{"formula": "bare bixbyite Y2O3(111)", "case": "recoil ejection of O from the surface, single trajectory, O bonded to 4 Y atoms of the slab and 1.36 Å lower than the highest atom, given 11.09 eV of kinetic energy along the outward normal, 1.94 nm² supercell, T = 0 K", "xc": "r2SCAN molecular dynamics", "mag. moment on the O (atomic spheres, 42.55 fs) [μB]": 0.97, "mag. moment on the O (atomic spheres, 52.71 fs) [μB]": 1.06, "mag. moment on the O (atomic spheres, 63.98 fs) [μB]": 1.15, "mag. moment on the O (atomic spheres, 74.17 fs) [μB]": 1.20}
{"formula": "fluorinated bixbyite In2O3(111), with 10.1 F per nm²", "case": "recoil ejection of O from the surface, single trajectory, O bonded to 4 In atoms of the slab and 2.36 Å lower than the highest atom, given 8.522 eV of kinetic energy along the outward normal, 1.78 nm² supercell, T = 0 K", "xc": "r2SCAN molecular dynamics", "mag. moment on the O (atomic spheres, 5.37 fs) [μB]": 0.00, "mag. moment on the O (atomic spheres, 11.05 fs) [μB]": 0.00, "mag. moment on the O (atomic spheres, 16.34 fs) [μB]": 0.00, "mag. moment on the O (atomic spheres, 24.33 fs) [μB]": 0.45, "mag. moment on the O (atomic spheres, 35.29 fs) [μB]": 1.22, "mag. moment on the O (atomic spheres, 49.17 fs) [μB]": 1.38}
{"formula": "rearranged form of fluorinated wurtzite ZnO(10-10), with F", "case": "recoil ejection of O from the surface, single trajectory, O bonded to 4 Zn atoms of the slab and 1.75 Å lower than the highest atom, given 7.915 eV of kinetic energy along the outward normal, 1.34 nm² supercell, T = 0 K", "xc": "r2SCAN molecular dynamics", "mag. moment on the O (atomic spheres, 73.95 fs) [μB]": 1.56, "mag. moment on the O (atomic spheres, 94.95 fs) [μB]": 1.57}